{"compound": "rhombohedral Bi2Te3", "system": "tantalum in an interstitial position (Ta_i)", "method": "r²SCAN+rVV10", "remark": "this charge state isn't settled", "Bader charge of the Ta atom in charge state +2 [e]": 1.16}